{"formula": "ZrPd2Zn3", "sg": "P4mm, #99", "xc": "HSE06 hybrid DFT", "calculated energy band gap [eV]": 0.00}
{"formula": "Pb2Si3C3", "sg": "Pm, #6", "xc": "HSE06 hybrid DFT", "calculated energy band gap [eV]": 0.00}